the reaction cyclo[CCHCH(O)CHCH]* + O* → cyclo[CCCHCH(O)CH]* + OH* on Rh(100) by rev-vdW-DF2 (remark: not checked against measurements) → reaction energy (each species adsorbed separately) 0.09 eV